Calculated properties

Formula; Space group; System; Functional; Remark; Result
GaIr4MgSc2; #123; -; r²SCAN; -; "unsigned quadrupole coupling constant (QCC) of Ir 51.1 MHz; highest pure quadrupole resonance frequency of iridium 26.6 MHz"
In3La5Br; #193; -; r²SCAN; -; "electric field gradient Vzz at In 6.10 ×10²¹ V/m²; asymmetry parameter of the electric field gradient at In 0.64; unsigned quadrupole coupling constant (QCC) of In 114 MHz; highest pure quadrupole resonance frequency of indium 18.3 MHz; electric field gradient Vzz at Br -3.52 ×10²¹ V/m²; asymmetry parameter of the electric field gradient at Br 0.00"
GeIrSe; P21/c; 193Ir Mössbauer spectrum; r²SCAN; -; "electric quadrupole splitting at the iridium nucleus 2.29 mm/s; electric field gradient Vzz at Ir 14.7 ×10²¹ V/m²; asymmetry parameter of the electric field gradient at Ir 0.24"
Hf2ON2; #1; carbon dopant on an oxygen site (C_O), 1a site (0.22, 0.74, 0.21), most favorable growth conditions for the defect; r2SCAN with HSE06 band edges; further charges may be stable; "ΔEf(q = +3) with the Fermi energy at the VBM -0.58 eV; ΔEf(q = +1) with the Fermi energy at the VBM 2.27 eV"
Ni6MnHf; #194; -; r2SCAN + SOC; -; "anisotropy constant K 0.17 MJ/m³; magnetocrystalline anisotropy (MCA) 0.10 meV per magnetic atom; μ₀H_a 0.65 T"
InAuRhMg; #99; 197Au Mössbauer spectrum; r²SCAN; -; "electric quadrupole splitting at the gold nucleus -0.88 mm/s; electric field gradient Vzz at Au -8.33 ×10²¹ V/m²; asymmetry parameter of the electric field gradient at Au 0.00"
WMo2Se6; P3m1; -; HSE06 + SOC; -; intrinsic Seebeck coefficient at 600 K with DOS scattering 932 μV/K
double perovskite MoZnBa2O6; -; lanthanum dopant on a barium site (La_Ba), in the growth environment that most promotes this defect; r2SCAN with HSE06 band edges; further charges may be stable; "ΔEf(q = +1) with the Fermi energy at the VBM -2.66 eV; ΔEf(q = 0) with the Fermi energy at the VBM 0.40 eV"
Mg3PtO2(BO3)2; C2/m; holes; HSE06 + SOC; -; "maximum PF/τ at room temperature 21 ×10¹⁰ W/(m K² s); maximum PF/τ at 600 K 29 ×10¹⁰ W/(m K² s); maximum PF/τ at 900 K 31 ×10¹⁰ W/(m K² s)"
ScPtRa2O6; #225; -; HSE; -; calculated band gap Eg 0.38 eV
19H-SiC; #156; holes; r2SCAN + SOC; -; "thermopower at room temperature for a doping level of 1e+18 cm⁻³ 614 μV/K; thermopower at room temperature for a doping level of 1e+19 cm⁻³ 416 μV/K; thermopower at room temperature for a doping level of 1e+20 cm⁻³ 225 μV/K; thermopower at room temperature for a doping level of 1e+21 cm⁻³ 72 μV/K"
C22H30N4O12Zn3; #2; -; r2SCAN+rVV10 shifted to the HSE06 gap; -; reciprocal dispersive power 8.7
Pu2LiN3; #71; -; r²SCAN; -; Pu atomic magnetic moment μ(Pu) 3.67 μ_B
PdY3Si2; #62; -; r²SCAN; -; "E_above_hull 5 meV/atom; electronic DOS g(EF) 0.41 per eV per atom; band-structure Sommerfeld coefficient γ_band 5.76 mJ/(mol K²)"
ThEu2H8; #71; -; r2SCAN+U; -; Weiss temperature 31 K
tavorite FeSO4F; #15; T = 600 K; r2SCAN+U; -; "κL along a in a single 100 nm grain 3.1 W m-1 K-1; lattice contribution to the thermal conductivity along b within one grain of size 100 nm 1.3 W m-1 K-1; lattice thermal conductivity κL of an individual 100 nm crystallite along the c axis 2.8 W m-1 K-1"
amorphous Zr–Au–B (63 at.% Zr, 15 at.% Au and 22 at.% B); -; -; r²SCAN; "a learned potential made the glass; the density missed its lab check"; "Young modulus 78.579 GPa; mean coordination by solid-angle shells 11.610; mean bond length by solid-angle shells 2.969 Å"
Pt7HfSi2; #139; -; r²SCAN; -; "electric field gradient Vzz at Hf -2.17 ×10²¹ V/m²; unsigned quadrupole coupling constant (QCC) of Hf 177 MHz; highest pure quadrupole resonance frequency of hafnium 37.9 MHz; electric field gradient Vzz at Si 0.36 ×10²¹ V/m²"
rhombohedral TlBiS2(01-12) covered by TaN(10-10) [P-62m]; -; -; r2SCAN+rVV10; -; shortest interatomic distance across the interface 2.38 Å
Rh3Cr; #59; -; r2SCAN + SOC; -; "mL(Cr) with spins along the c direction 0.023 μ_B; local orbital moment on Cr for spin quantisation along the a axis 0.009 μ_B"
W2UNa2O10; #2; electrons; r2SCAN + SOC; The electrons are so heavy that they may hop rather than move in bands, which the calculation assumes; maximum PF/τ at 900 K 1.9 ×10¹⁰ W/(m K² s)
RhSrSbO6; #149; -; r2SCAN + SOC; -; "mL(Rh) with spins along the c direction 0.028 μ_B; m_orb(O) for M ∥ [1 −1 0] 0.008 μ_B"
RuUSi; #62; -; r²SCAN; -; "first-neighbor distance r(Ru–Si) 2.44 Å; first-neighbor distance r(U–Ru) 2.93 Å"
SnNi9Fe2; #123; -; r2SCAN + SOC; -; "mL(Fe) with spins along the c direction 0.052 μ_B; local orbital moment on Fe for spin quantisation along the a axis 0.051 μ_B"
UY2K3Se6; #12; -; r2SCAN+rVV10 shifted to the HSE06 gap; -; "calculated absorption onset relative to the band gap 0.05 eV; direct absorption edge (α = 10 μm⁻¹) 4.03 eV; α at 589 nm (direct transitions only) 2.9 per μm; ideal solar cell efficiency η (thickness L = 0.5 μm, direct absorption) 29.0 %"
cubic RbI(110) on cubic Bi4Si3O12(110); -; -; r2SCAN+rVV10 with HSE06 band edges; this method missed its lab check; conduction band lineup (RbI measured from Bi4Si3O12) 0.47 eV
Mg2C; Fm-3m; -; r²SCAN; -; m* (hole polaron) 1.2 m₀
Na3Ni(CO3)(PO4); P21/m; at 300 K; r2SCAN+U; -; "phonon thermal conductivity of the isotopically pure crystal 2.3 W m-1 K-1; phonon thermal diffusivity Dph 0.88 mm²/s; anharmonic phonon linewidth as a percentage of phonon frequency (weighted by heat capacity) 3.5"
AlO1.29N0.14/MoTe2 monolayer gate stack; -; -; r²SCAN; "a learned potential made the glass; this method failed its lab check"; "density of the dielectric 3.122 g/cc; insulator ε∞ 2.936"
Pt2PdRh; #123; -; r²SCAN; -; "Dsw 408 meV Å²; exchange stiffness parameter 6.1 pJ/m"
VNbO4; #12; -; r2SCAN + SOC; -; "orbital contribution to the Nb magnetic moment with spins oriented along [−0.35 −0.10 1] -0.003 μ_B; orbital contribution to the V magnetic moment with spins oriented along [−0.35 −0.10 1] -0.035 μ_B; orbital contribution to the Nb magnetic moment with spins oriented along [−0.02 1 0] -0.003 μ_B; orbital contribution to the V magnetic moment with spins oriented along [−0.02 1 0] -0.040 μ_B"
Cd2HgO3; #166; mercury self-interstitial (Hg_i), atomic chemical potentials pinned by the products of host decomposition; r2SCAN with HSE06 band edges; further charges may be stable; "ΔEf(q = +2) with the Fermi energy at the VBM 0.61 eV; ΔEf(q = +1) with the Fermi energy at the VBM 1.85 eV"